Simulation summary

## Li in Im3̄m
GGA-PBEsol results
density: 0.573 g/cm³
mean distance to the nearest neighbour: 2.968 Å
lattice constant a: 3.427 Å
shortest distance from Li to another atom: 2.968 Å
lab value: density 0.5326 g/cm³ (single crystal, 298 K), a = 3.509 Å (bcc, 293 K)

## NaBrF in I4/mmm
GGA-PBEsol results
mean electron mass: 0.63 electron masses

## Al2 Ga1 In2 N8 Y3 in Cm
AM05 results
computed band gap: 1.26 eV

## Al2 Cu1 Gd1 in R3̄m
PBE+U results
lattice constant a: 5.517 Å
lattice constant c: 25.29 Å

## O3 Si1 Sn1 in P2/c
GGA-PBEsol results
energy of formation: -2.18 eV per atom

## C1 Hf2 N2 Zr1 in I4/mmm
GGA-PBE results
volume: 12.0 Å³ per atom

## SnPbO2 in Cm
rev-vdW-DF2 results
density: 7.982 g/cm³
mean distance to the nearest neighbour: 2.186 Å
lattice constant a: 5.103 Å
lattice constant b: 4.816 Å
lattice constant c: 12.12 Å
β of the conventional cell: 90.05 °

## C1 O8 Si3 in C2/m, at 4 gigapascals
HSE06@PBE results
computed band gap: 5.23 eV

## TaMoN2 in Imm2
MACE-MPA-0 (machine-learned potential) results
volume: 10.5 Å³ per atom

## rock salt CdSe
PBE+D3 results
remark: doubtful
density of states within about 0.2 eV of the Fermi level: 0.179 states/eV per atom

## ordered ZnS₀.₆Se₀.₄ in R3m, +1% strain applied along the [11̄00] axis
Stillinger-Weber (force field) results
energy relative to the unstrained cell: 0.553 meV/atom
uniaxial stress, positive in tension: 0.854 GPa

## ordered Hf₀.₅Zr₀.₅Sn₀.₅Ge₀.₅O₄ in Pm, -1% strain applied along the [001] axis
PET-OMat-S (machine-learned potential) results
volume: 12.0 Å³ per atom

## ordered CdS₀.₅Se₀.₅ in P4̄m2
GGA-PBE results
volume: 28.0 Å³ per atom

## Ba2 In1 O6 Ta1 in P4/mmm
MACE-MPA-0 (machine-learned potential) results
shear modulus (Hill average): 79.52 GPa
Young's modulus (Hill average): 199.6 GPa
elastic constant C11: 270.1 GPa
elastic constant C12: 83.33 GPa
elastic constant C13: 76.81 GPa
elastic constant C33: 214.9 GPa

## In4GaAlN6 in Cm, +1% uniaxial strain along [001]
GFN1-xTB (tight binding) results
volume: 15.6 Å³ per atom

## MnWCoNi in Fmmm
vdW-DF-cx results
computed band gap: 0.00 eV

## Ge1 N2 O1 Si1 in Cm, -1% (001) biaxial strain
GGA-PBEsol results
computed band gap: 3.68 eV

## Hf2 Li1 in I4/mmm
MACE-MPA-0 (machine-learned potential) results
remark: doubtful: it relaxed to a cell whose proportions differ from the given one's by over 8%
shear modulus (Hill average): 27.63 GPa
Young's modulus (Hill average): 66.23 GPa
elastic constant C11: 153.7 GPa
elastic constant C12: 7.36 GPa
elastic constant C13: 24.63 GPa
elastic constant C33: 23.89 GPa

## Co1 Fe1 Ru1 Si1 in F4̄3m
LDA results
volume: 11.4 Å³ per atom

## Pt1 S2 Se6 W3 in P3m1
PBE+D3(BJ) results
energy of formation: -0.46 eV per atom

## Cl2 H1 Na1 Zn1 in Pmmm, at 20 gigapascals
LDA (VWN) results
computed smallest direct gap: 3.223 eV

## Cd3 In1 in Immm, +1.6% strain applied along the [100] axis
PET-MAD-S 1.6 (machine-learned potential) results
energy relative to the unstrained cell: 1.310 meV/atom
uniaxial stress, positive in tension: 1.058 GPa

## γ-Ca2SiO4 in Pnma
r²SCAN results
mean electron mass: 0.57 electron masses

## Ag1 Cu1 Ni4 Sn2 in R3̄m, +1.5% (101̄0) biaxial strain
GGA-PBE results
strain normal to the (10-10) plane: -1.862 %